[HSE] wurtzite GaN (P63mc, no. 186), scandium dopant on a gallium site adjacent to a gallium vacancy, charge 0, spin 3/2, about Cs symmetry, nucleus: N with 3 Ga at 1.94 to 1.95 Å, 3.61 Å from the atom with the most spin: net p-electron spin within the atom's projector augmented-wave sphere = 0.523 electrons
[HSE] sapphire (Al2O3), chromium dopant on an aluminum site, charge -2, spin 5/2, about C3 symmetry, nucleus: O with 4 Al at 1.84 to 1.99 Å, 3.14 Å from the atom with the most spin, mean of 3 alike: net p-electron spin within the atom's projector augmented-wave sphere = 0.003 electrons
[HSE] wurtzite AlN (P63mc, no. 186), yttrium dopant on an aluminum site adjacent to a nitrogen vacancy, charge -1, spin 1, about Cs symmetry, nucleus: N with 4 Al at 1.88 to 1.91 Å, 4.2 Å from the atom with the most spin, mean of 2 alike (remark: the ground state is unsure): net p-electron spin within the atom's projector augmented-wave sphere = 0.018 electrons
[HSE] ordered Hf0.5Zr0.5O2 (Pc, no. 7), aluminum dopant on a hafnium site adjacent to a gallium dopant on a hafnium site, polar orthorhombic phase, Hf and Zr in alternate (001) planes, charge -1, spin 1/2, about C1 symmetry, nucleus: O with 1 Al at 1.85 Å and 1 Zr at 2.22 Å, with the most spin (remark: this charge is never the stable one): net p-electron spin within the atom's projector augmented-wave sphere = 0.602 electrons
[HSE] baddeleyite-type HfO2, silicon dopant on a hafnium site adjacent to a tin dopant on a hafnium site, charge -1, spin 1/2, about C1 symmetry, nucleus: O with 2 Hf at 2.01 to 2.11 Å and 1 Sn at 2.07 Å, 2.07 Å from the atom with the most spin (remark: this charge is never the stable one): net p-electron spin within the atom's projector augmented-wave sphere = 0.048 electrons
[HSE] hafnon (HfSiO4), phosphorus dopant on a silicon site adjacent to an yttrium dopant on a hafnium site, charge +1, spin 1/2, about Cs symmetry, nucleus: O with 1 Si at 1.69 Å, 1 Hf at 2.25 Å and 1 Y at 2.48 Å, with the most spin: net p-electron spin within the atom's projector augmented-wave sphere = 0.579 electrons
[HSE] monoclinic ZrO2 (P21/c, no. 14), osmium dopant on a zirconium site, charge +2, spin 1, about C1 symmetry, nucleus: O with 1 Os at 1.93 Å and 2 Zr at 2.19 to 2.21 Å, 1.93 Å from the atom with the most spin: net p-electron spin within the atom's projector augmented-wave sphere = 0.131 electrons
[HSE] beta-Ga2O3, magnesium dopant on a gallium site adjacent to a nitrogen dopant on an oxygen site, charge +3, spin 1/2, on the O site with 3 Ga at a mean 1.91 Å and the Ga site with 6 O at a mean 2.00 Å, about C1 symmetry, nucleus: O with 1 N at 1.34 Å and 2 Ga at 2.03 to 2.25 Å, 1.34 Å from the atom with the most spin: net p-electron spin within the atom's projector augmented-wave sphere = 0.106 electrons